Computed values

HgMo6S8 (R-3) by r²SCAN -> D_calc 6.11 g/cm3, energy above the lowest-energy combination of other phases 37 meV per atom, E_coh per atom 4.60 eV/atom, DOS at E_F 0.55 per eV per atom
Zn4SI6 (R3) by r²SCAN+rVV10 -> pressure coefficient of the mean refractive index 33.44 10⁻³ per GPa, highest photoelastic stress coefficient 19.5 per TPa, maximum acousto-optic figure of merit M_2 for longitudinal waves 35.44 10⁻¹⁵ s³/kg, highest value of the Brillouin figure n⁷p²/(ρv) 618.4 10⁻⁹ m² s/kg
Y2CdH2 (I4/mmm), wavelength: 633, thickness: 10 by r²SCAN, from the optical spectrum -> intraband plasma energy ħω_p 3.99 eV
KC2O3F3 (#1) by r²SCAN -> D_calc 2.19 g/cm3, energy above the lowest-energy combination of other phases 31 meV per atom, E_coh per atom 4.86 eV/atom
CaMg2N2 (#164) by r²SCAN -> electron effective mass for density of states calculations 0.26 m_0, effective electron mass m_n* in the direction of lowest mass 0.22 m_0, heaviest principal electron mass 0.29 m_0, splitting between the lowest and next conduction bands at the conduction band minimum 2.26 eV, hole DOS mass 1.71 m_0, smallest principal effective mass of holes 0.68 m_0
RbScF4 (#123) by r²SCAN -> high-frequency dielectric constant 2.07, frequency of the lowest-lying optical mode 6 1/cm, wavenumber of the highest vibrational mode at the Brillouin zone center with TO–LO splitting 621 1/cm, largest principal refractive index 1.45, maximum principal-axis Born charge Z* for Sc 3.68 e
LaPo (#187) by r²SCAN+rVV10 -> maximum local moment m_max 0.35 μ_B, net magnetization 0.14 T, absolute value of the spin polarization at E_F 8 %, energy advantage of parallel spin alignment over the best alternative arrangement 5 meV per magnetic atom
UN (#166) by DFT-LDA -> 1/α at 30.4 nm (TDDFT) 16.7 nm, 1/α at 58.4 nm (TDDFT) 9.3 nm, R(30.4 nm) from TDDFT 2.84 %, R(58.4 nm) from TDDFT 6.3 %